Task: estimate the DFT-r2SCAN result for monoclinic ScBN2 (#12) (-2% uniaxial strain along [100]).
Answer: cell volume per atom 9.3 A^3/atom

Q: What does SOGGA11-X give for trigonal InPbGaF6 (#149)?
A: The calculated energy gap is 5.56 eV.

Task: estimate the DFT-HSE06 result for hexagonal YNiPb (#194).
Answer: cell volume per atom 21.2 A^3/atom

Task: estimate the WC result for Sc3CoIn2 (P4/mmm) (at 15 GPa) (remark: doubtful).
Answer: largest on-site spin moment 0.512 μB

Q: What does DFT-r2SCAN give for rhombohedral AgNCO (#160)?
A: The static k value is 6.1.

Task: estimate the rev-vdW-DF2 result for monoclinic copper gallium telluride (CuGaTe2) (#6) (+0.8% biaxial strain in the (001) plane).
Answer: calculated energy gap 0.00 eV
Experiment gives CuGaTe2 (I-42d) a band gap of 1.24 eV (300 K, p-type).

Task: estimate the r²SCAN+D3(BJ) result for triclinic C17H22B10 (#2) (at 1 GPa).
Answer: calculated energy gap 1.99 eV

Task: estimate the rev-vdW-DF2 result for orthorhombic chlorine azide (N3Cl) (#36) (at 4 GPa).
Answer: conduction-band effective mass 1.12 m₀

Q: What does r²SCAN+D3(BJ) give for In4SSeTe4 (Cm)?
A: The ρ_calc is 6.126 g/cc, the average nearest-neighbor distance is 2.748 Å, the length of lattice vector a is 19.78 Å, the b-axis lattice constant is 4.093 Å, the c-axis length is 7.277 Å and the angle β between the conventional lattice vectors a and c is 96.09 °.

Task: estimate the DFT-r2SCAN result for monoclinic Mg2Ge2Sb3P (#5).
Answer: cell volume per atom 28.8 A^3/atom

Q: What does OFR2 give for orthorhombic Ag2ZnAlTe4 (#40) (remark: doubtful: it includes the strain energy of another functional's geometry)?
A: The E − E(I-4 ordering) is 10.69 meV atom⁻¹.

Task: estimate the DFT-r2SCAN result for MnCo5Ga2 (I4/mmm) (+1% biaxial strain in the (110) plane).
Answer: calculated energy gap 0.00 eV

Q: What does WC give for TaGe (P63/mmc)?
A: The DOS near EF (about ±0.2 eV) is 0.497 states/eV per atom and the Fermi-surface average of vF is 5.676 10⁵ m/s.

Q: What does HSE06+D3 give for triclinic C9H8BrNS (#2)?
A: The calculated energy gap is 3.02 eV.

Q: What does DFT-PBEsol give for Ba2Mg6Si2Ge (Cm)?
A: The DOS near EF (about ±0.4 eV) is 0.400 states/eV per atom and the E − E(Amm2 ordering) is 0.018 meV atom⁻¹.

Task: estimate the DFT-PBEsol result for hexagonal neptunium trichloride (NpCl3) (#176).
Answer: strong-absorption onset (α = 10 μm⁻¹) 3.196 eV, reflectance (589 nm) 16.37 %, index of refraction n for 589 nm light 2.358, k (589 nm) 0.041, index of refraction n for 193 nm light 2.686 and k (193 nm) 0.690